MnFe3Co4B4 [Amm2] by GGA-PBEsol → density of states within about 0.4 eV of the Fermi level 0.867 states/eV per atom, spin polarisation near the Fermi level -19.88 %, largest spin moment on one atom 1.705 μB, energy of mixing from FeCoB and MnCoB in the Fmmm structure -0.725 meV/atom
orthorhombic PtSi, (010) face, 3.6 Å film by PET-OMat-S (machine-learned potential) → surface energy 1.07 J/m²
Ru-Cu-Al compound RuCuAl<sub>4</sub> [P4/mmm] by GGA-PBEsol → energy of formation -0.22 eV per atom
scandium aluminum indium nitride Sc<sub>3</sub>AlInN<sub>5</sub> [Cm] by RPBE → calculated band gap 1.29 eV
cadmium mercury zinc sulfide CdHgZnS<sub>3</sub> [P3m1], neutral antisite Hg on the Zn sublattice (HgZn), under +2% of biaxial strain in the (0001) plane (on the ordered crystal's own axes), 24-atom cell, from the pure elements by GGA-PBEsol → defect formation energy 0.52 eV
wurtzite ZnS [P63mc], neutral S vacancy, 36-atom cell by GGA-PBEsol → calculated widest gap near the Fermi level 1.979 eV, calculated gap between filled and empty levels 1.979 eV [experimental value: undoped ZnS (2H, P63mc): band gap 3.91 eV (2 K, gap at Gamma)]
BiSbTe3, neutral Te vacancy (next to 1 Bi and 2 Sb) in a sheet, 20-atom cell by revPBE+D3(BJ) (remark: doubtful) → electron affinity 4.20 eV
2H-NbS<sub>2</sub> [P6<sub>3</sub>/mmc], 2D form, 3 layers by PBE+D2 → density of states within about 0.2 eV of the Fermi level 0.851 states/eV per atom
copper aluminum gallium sulfide Cu<sub>2</sub>AlGaS<sub>4</sub> [I-4] by PET-OMAD-S (machine-learned potential) → energy of mixing from CuAlS2 and CuGaS2 in the I-42d structure 1.068 meV/atom
barium bismuth antimonide Ba<sub>4</sub>BiSb [I4mm], (100) face, 10.7 Å film by PET-MAD-S 1.6 (machine-learned potential) → surface energy 0.40 J/m²
scandium aluminum nitride ScAl<sub>5</sub>N<sub>6</sub> [R3], C-on-N substitution (CN) (site 4 of 4), 1 in 12 by GGA-PBE → net spin moment of the cell 0.989 μB
Ti2TaNbCo12 [I4/mmm] by GGA-PBEsol → volume 11.2 Å³ per atom
D022 TaAl<sub>3</sub> by DFT-LDA (remark: doubtful: it includes the strain energy of another functional's geometry) → energy of formation -0.33 eV per atom [experimental value: formation enthalpy -26.1 kcal/mol (298 K)]
ScInN2 [C2/m], (010) surface, 8.1 Å film by GGA-PBE → work function 4.19 eV
In2GaS4 [P3m1], neutral In vacancy (4-fold site), 28-atom cell, from the pure elements by PBE+D3(BJ) → defect formation energy -0.82 eV
Cu<sub>4</sub>I<sub>3</sub>Br [P-43m] by GFN1-xTB (tight binding) → bulk modulus 53 GPa